Simulation summary

the first intermediate formed when NH₂O⁻ cleaves the Si-N bond of Si(NH₂)₃-NH₂ (a silicon nitride model cluster) in water (3 further explicit waters, etchant at 1 mol/L, associative path; at this point: adduct) was studied in ωB97M-V/SMD//B3LYP-D4, where its Si-N WBO (bond to leaving group) equals 0.68, its IAO partial charge of the central Si equals 1.69 e, its IAO charge on the leaving N equals -1.00 e and its WBI of the newly formed Si–O bond equals 0.48.
the second saddle point on the pathway for aqueous-phase Si–N cleavage by H₃PO₄ in a Si(NHSiH₃)₃–NH₂ cluster representing silicon nitride (3 further explicit waters, etchant at 1 mol/L, associative path; at this point: H transfer) was studied in ωB97M-V/SMD//B3LYP-D4, where its Si-N WBO (bond to leaving group) equals 0.41, its IAO partial charge of the central Si equals 1.71 e and its IAO charge on the leaving N equals -0.76 e.
the fifth intermediate in the aqueous cleavage of the Si-N bond of Si(NH2)3-N(CH3)SiH3 (a cluster model of SiCN) by acid hydrolysis with H3O⁺ (3 further explicit waters, etchant at 1 mol/L, associative path; at this point: adduct) was studied in ωB97M-V/SMD//B3LYP-D4, where its Si-N WBO (bond to leaving group) equals 0.48, its IAO partial charge of the central Si equals 1.72 e and its IAO charge on the leaving N equals -0.80 e.
the second transition state in the aqueous cleavage of the Si-N bond of Si(NH2)2F-NHSiH3 (a cluster model of silicon nitride) by H3PO4 (6 further explicit waters, etchant at 1 mol/L, associative path; at this point: H transfer) was studied in ωB97M-V/SMD//B3LYP-D4, where its Si-N WBO (bond to leaving group) equals 0.81, its IAO partial charge of the central Si equals 1.81 e and its IAO charge on the leaving N equals -1.17 e.
Within ωB97M-V/SMD//B3LYP-D4, the first saddle point on the reaction path for Si–N bond breaking by water with HF assistance in the water-solvated SiN_x model cluster Si(NHSiH₃)₂F-NHSiH₃ (3 further explicit waters, etchant at 1 mol/L, associative path; at this point: Si-O forms) is found to have a Si-N WBO (bond to leaving group) of 0.78, an IAO partial charge of the central Si of 1.83 e, an IAO charge on the leaving N of -1.19 e and a Si-O WBO (bond being formed) of 0.10.
the fourth intermediate in the aqueous cleavage of the Si-N bond of Si(NH2)2F-NHSiH3 (a cluster model of silicon nitride) by F⁻ (3 further explicit waters, etchant at 1 mol/L, associative path; at this point: adduct) was studied in ωB97M-V/SMD//B3LYP-D4, where its Si-N WBO (bond to leaving group) equals 0.41, its IAO partial charge of the central Si equals 1.83 e, its IAO charge on the leaving N equals -0.96 e and its WBI of the newly formed Si–O bond equals 0.61.
the second transition state for cleavage of the Si–N bond in the SiBN cluster model Si(NH₂)₃-NHBH₂ by OH⁻ in water (3 further explicit waters, etchant at 1 mol/L, associative path; at this point: Si-N breaks and H transfer) was studied in ωB97M-V/SMD//B3LYP-D4, where its Si-N WBO (bond to leaving group) equals 0.18, its IAO partial charge of the central Si equals 1.75 e and its IAO charge on the leaving N equals -0.94 e.
Within ωB97M-V/SMD//B3LYP-D4, the second intermediate that forms as the HF₂⁻ ion splits the Si–N bond of an aqueous Si(NH₂)F₂-NH₂ cluster used to model Si3N4 (3 further explicit waters, etchant at 1 mol/L, associative path; at this point: adduct) is found to have a Si-N WBO (bond to leaving group) of 0.46, an IAO partial charge of the central Si of 1.96 e and an IAO charge on the leaving N of -0.79 e.
Within ωB97M-V/SMD//B3LYP-D4, the second transition state in the aqueous cleavage of the Si-N bond of Si(NHSiH3)F2-NHSiH3 (a cluster model of silicon nitride) by F⁻ (3 further explicit waters, etchant at 1 mol/L, associative path; at this point: 2 H transfers) is found to have a Si-N WBO (bond to leaving group) of 0.58, an IAO partial charge of the central Si of 1.88 e and an IAO charge on the leaving N of -1.05 e.
the third transition state in the aqueous cleavage of the Si-N bond of Si(OH)3-NHSiH3 (a cluster model of silicon nitride) by HF2⁻ with NH4⁺ (3 further explicit waters, etchant at 1 mol/L, its parts already together, associative path; at this point: Si-N breaks) was studied in ωB97M-V/SMD//B3LYP-D4, where its Si-N WBO (bond to leaving group) equals 0.07, its IAO partial charge of the central Si equals 1.97 e and its IAO charge on the leaving N equals -1.01 e.
the third intermediate in the aqueous cleavage of the Si-N bond of Si(NH2)2F-NH2 (a cluster model of silicon nitride) by acid hydrolysis with H3O⁺ (3 further explicit waters, etchant at 1 mol/L, associative path; at this point: adduct) was studied in ωB97M-V/SMD//B3LYP-D4, where its Si-N WBO (bond to leaving group) equals 0.41, its IAO partial charge of the central Si equals 1.82 e, its IAO charge on the leaving N equals -0.77 e and its WBI of the newly formed Si–O bond equals 0.62.
the transition state of the second step of aqueous silicon–nitrogen bond cleavage by OH⁻ in the silicon nitride model compound Si(NHSiH₃)₂(NH₂)–NHSiH₃ (3 further explicit waters, etchant at 1 mol/L, associative path; at this point: H transfer) was studied in ωB97M-V/SMD//B3LYP-D4, where its Si-N WBO (bond to leaving group) equals 0.46, its IAO partial charge of the central Si equals 1.69 e and its IAO charge on the leaving N equals -1.05 e.
the first transition state in the aqueous cleavage of the Si-N bond of Si(NH2)(OH)2-NHSiH3 (a cluster model of silicon nitride) by water (helped by H3PO4) (3 further explicit waters, etchant at 1 mol/L, associative path; at this point: Si-O forms) was studied in ωB97M-V/SMD//B3LYP-D4, where its Si-N WBO (bond to leaving group) equals 0.81, its IAO partial charge of the central Si equals 1.87 e, its IAO charge on the leaving N equals -1.20 e and its Si-O WBO (bond being formed) equals 0.08.
the second intermediate in the aqueous cleavage of the Si-N bond of Si(OSiH3)2(NH2)-NHSiH3 (a cluster model of silicon oxynitride) by water (3 further explicit waters, in pure water, associative path; at this point: adduct) was studied in ωB97M-V/SMD//B3LYP-D4, where its Si-N WBO (bond to leaving group) equals 0.36, its IAO partial charge of the central Si equals 1.81 e and its IAO charge on the leaving N equals -0.93 e.
Within ωB97M-V/SMD//B3LYP-D4, the first transition state in the aqueous cleavage of the Si-N bond of SiH2(NH2)-NHSiH3 (a cluster model of hydrogen-rich nitride or polysilazane) by F⁻ (3 further explicit waters, etchant at 1 mol/L, associative path; at this point: Si-F forms) is found to have a Si-N WBO (bond to leaving group) of 0.81, an IAO partial charge of the central Si of 1.23 e, an IAO charge on the leaving N of -1.19 e and a Si-F WBO (bond being formed) of 0.03.
the fourth transition state in the aqueous cleavage of the Si-N bond of SiF3-NHSiH3 (a cluster model of silicon nitride) by HF (3 further explicit waters, etchant at 1 mol/L, associative path; at this point: Si-N breaks and H transfer) was studied in ωB97M-V/SMD//B3LYP-D4, where its Si-N WBO (bond to leaving group) equals 0.03, its IAO partial charge of the central Si equals 2.05 e and its IAO charge on the leaving N equals -1.03 e.
the second transition state in the aqueous cleavage of the Si-N bond of SiF3-N(SiH3)2 (a cluster model of silicon nitride) by F⁻ with NH4⁺ (3 further explicit waters, etchant at 1 mol/L, its parts already together, associative path; at this point: Si-O forms) was studied in ωB97M-V/SMD//B3LYP-D4, where its Si-N WBO (bond to leaving group) equals 0.69, its IAO partial charge of the central Si equals 1.97 e, its IAO charge on the leaving N equals -1.32 e and its Si-O WBO (bond being formed) equals 0.08.
the second transition state in the aqueous cleavage of the Si-N bond of Si(OH)3-NHSiF3 (a cluster model of silicon nitride) by F⁻ (3 further explicit waters, etchant at 1 mol/L, associative path; at this point: Si-N breaks) was studied in ωB97M-V/SMD//B3LYP-D4, where its Si-N WBO (bond to leaving group) equals 0.21, its IAO partial charge of the central Si equals 1.94 e and its IAO charge on the leaving N equals -1.24 e.
Within ωB97M-V/SMD//B3LYP-D4, the second intermediate in the aqueous cleavage of the Si-N bond of SiF3-N(SiH3)2 (a cluster model of silicon nitride) by water (helped by ethylenediamine) (3 further explicit waters, etchant at 1 mol/L, associative path; at this point: adduct) is found to have a Si-N WBO (bond to leaving group) of 0.72, an IAO partial charge of the central Si of 1.93 e, an IAO charge on the leaving N of -1.33 e and a WBI of the newly formed Si–O bond of 0.74.
the second intermediate that forms as the HF₂⁻ ion splits the Si–N bond of an aqueous Si(OH)₃-N(SiH₃)₂ cluster used to model Si3N4 (3 further explicit waters, etchant at 1 mol/L, associative path; at this point: adduct) was studied in ωB97M-V/SMD//B3LYP-D4, where its Si-N WBO (bond to leaving group) equals 0.37, its IAO partial charge of the central Si equals 1.89 e, its IAO charge on the leaving N equals -1.11 e and its WBI of the newly formed Si–F bond equals 0.52.
Within ωB97M-V/SMD//B3LYP-D4, the first intermediate in the aqueous cleavage of the Si-N bond of SiF3-NHSiH3 (a cluster model of silicon nitride) by two HF (3 further explicit waters, etchant at 1 mol/L, its parts already together, associative path; at this point: adduct) is found to have a Si-N WBO (bond to leaving group) of 0.72, an IAO partial charge of the central Si of 2.01 e and an IAO charge on the leaving N of -1.17 e.
Within ωB97M-V/SMD//B3LYP-D4, the seventh transition state in the aqueous cleavage of the Si-N bond of Si(NH2)2F-NHSiH3 (a cluster model of silicon nitride) by NH2OH (by its O) (3 further explicit waters, etchant at 1 mol/L, associative path; at this point: H transfer) is found to have a Si-N WBO (bond to leaving group) of 0.41, an IAO partial charge of the central Si of 1.80 e and an IAO charge on the leaving N of -0.92 e.
the fifth transition state in the aqueous cleavage of the Si-N bond of Si(NH2)F2-NH2 (a cluster model of silicon nitride) by HF with H3O⁺ (3 further explicit waters, etchant at 1 mol/L, its parts already together, associative path; at this point: Si-N breaks) was studied in ωB97M-V/SMD//B3LYP-D4, where its Si-N WBO (bond to leaving group) equals 0.06, its IAO partial charge of the central Si equals 2.01 e and its IAO charge on the leaving N equals -0.86 e.
the eighth transition state in the aqueous cleavage of the Si-N bond of Si(NH2)2F-NHSiH3 (a cluster model of silicon nitride) by F⁻ (6 further explicit waters, etchant at 1 mol/L, associative path; at this point: H transfer) was studied in ωB97M-V/SMD//B3LYP-D4, where its Si-N WBO (bond to leaving group) equals 0.39, its IAO partial charge of the central Si equals 1.81 e and its IAO charge on the leaving N equals -0.94 e.
Within ωB97M-V/SMD//B3LYP-D4, the second transition state in the aqueous cleavage of the Si-N bond of Si(NH2)2(OH)-NHSiH3 (a cluster model of silicon nitride) by F⁻ (3 further explicit waters, etchant at 1 mol/L, associative path; at this point: H transfer) is found to have a Si-N WBO (bond to leaving group) of 0.47, an IAO partial charge of the central Si of 1.79 e and an IAO charge on the leaving N of -1.03 e.
the second transition state in the aqueous cleavage of the Si-N bond of Si(OH)3-NHSiF3 (a cluster model of silicon nitride) by HF with H3O⁺ (3 further explicit waters, etchant at 1 mol/L, its parts already together, associative path; at this point: H transfer) was studied in ωB97M-V/SMD//B3LYP-D4, where its Si-N WBO (bond to leaving group) equals 0.70, its IAO partial charge of the central Si equals 1.91 e and its IAO charge on the leaving N equals -1.22 e.
Within ωB97M-V/SMD//B3LYP-D4, the second activated complex formed as water breaks the Si–N bond of Si(NHSiH₃)F₂-NHSiH₃ (a cluster mimicking silicon nitride) with the help of H₃PO₄ in an aqueous medium (3 further explicit waters, etchant at 1 mol/L, associative path; at this point: 2 H transfers) is found to have a Si-N WBO (bond to leaving group) of 0.76, an IAO partial charge of the central Si of 1.88 e and an IAO charge on the leaving N of -1.17 e.
the fifth transition state in the aqueous cleavage of the Si-N bond of Si(NH2)2(OH)-NHSiH3 (a cluster model of silicon nitride) by HF with acetic acid (3 further explicit waters, etchant at 1 mol/L, its parts already together, associative path; at this point: Si-N breaks) was studied in ωB97M-V/SMD//B3LYP-D4, where its Si-N WBO (bond to leaving group) equals 0.10, its IAO partial charge of the central Si equals 1.87 e and its IAO charge on the leaving N equals -1.01 e.
the first transition state in the aqueous cleavage of the Si-N bond of Si(NH2)2-NH in the ring Si(NH2)2NH(SiH2NH)2 (a cluster model of silicon nitride) by water (3 further explicit waters, in pure water, associative path; at this point: Si-O forms) was studied in ωB97M-V/SMD//B3LYP-D4, where its Si-N WBO (bond to leaving group) equals 0.76, its IAO partial charge of the central Si equals 1.74 e, its IAO charge on the leaving N equals -1.20 e and its Si-O WBO (bond being formed) equals 0.14.
Within ωB97M-V/SMD//B3LYP-D4, the first intermediate in the aqueous cleavage of the Si-N bond of Si(NH2)2(OH)-NH2 (a cluster model of silicon nitride) by acid hydrolysis with H3O⁺ (3 further explicit waters, etchant at 1 mol/L, associative path; at this point: adduct) (remark: a structure keeps a stray imaginary mode) is found to have a Si-N WBO (bond to leaving group) of 0.44, an IAO partial charge of the central Si of 1.77 e and an IAO charge on the leaving N of -0.77 e.
Within ωB97M-V/SMD//B3LYP-D4, the second transition state in the aqueous cleavage of the Si-N bond of Si(OH)3-NHSiH3 (a cluster model of silicon nitride) by HF with H3O⁺ (3 further explicit waters, etchant at 1 mol/L, its parts already together, associative path; at this point: Si-N breaks) is found to have a Si-N WBO (bond to leaving group) of 0.21, an IAO partial charge of the central Si of 1.95 e and an IAO charge on the leaving N of -0.97 e.
Within ωB97M-V/SMD//B3LYP-D4, the first saddle point along the path for aqueous-phase Si–N cleavage by HF₂⁻ in a Si(NHSiH₃)₂(NH₂)–NH₂ cluster representing silicon nitride (3 further explicit waters, etchant at 1 mol/L, associative path; at this point: Si-F forms) is found to have a Si-N WBO (bond to leaving group) of 0.82, an IAO partial charge of the central Si of 1.75 e, an IAO charge on the leaving N of -1.00 e and a Si-F WBO (bond being formed) of 0.12.